Calculated properties

A defect pair of N at a substitutional site and Pt at a substitutional site in diamond cubic Si (μ_tot(q = +1) = 0 μB, μ_tot(q = 0) = 1 μB) was studied in DD-r²SCAN + one-dimensional multiphonon theory with HSE06 coupling (remark: one charge is never the lowest (negative U); from an extrapolated curve; other routes probably dominate; such values missed their lab check badly, and real capture can be far faster), where its direct multiphonon-emission cross section for conduction-band electron capture at 300 K, q = +1 equals 6.3e-22 cm² and its direct non-radiative multiphonon capture cross-section for holes at 300 K, defect initially in charge state 0 equals 1.1e-18 cm².